crystal & symmetry & case & theory & remark & result \\
\hline
PbTe (lead(II) telluride) & - & ultrathin sheet & LDA & - & ΔEf -0.21 eV per atom \\
rorisite (CaFCl) & P4/nmm & +3.6% biaxial strain in the (100) plane, other dimensions held & PBE & without LO-TO splitting & maximum zone-center phonon frequency (no LO-TO splitting) 316 cm-1 \\
VFeTiO5 & Cm, no. 8 & - & PBEsol & - & atomic volume 11.0 Å^3/atom \\
TaVO5 & I4mm, no. 107 & on the lattice of TaNbO5 & PBEsol & doubtful: the gap is so narrow that the bands may be crossed or inverted & calculated bandgap 0.04 eV \\